Computed values

rev-vdW-DF2 predicts that the Langmuir–Hinshelwood step NbCl5* + Si* → NbCl4* + SiCl* on Si-precovered (13.7 Si per nm²), Si-terminated NbSi2(10-12) (1.53 nm² cell) (remark: the layer has a lower arrangement that the search missed) has a d_TS(Nb-Cl), breaking bond of 2.64 Å, a d_TS(Cl-Si), forming bond of 2.51 Å, a magnitude of the imaginary vibrational wavenumber at the saddle point, slab kept rigid of 23 1/cm, a transition-state net Bader charge of the adsorbate of -0.14 e and a ZPE correction to the forward barrier of -0.02 eV.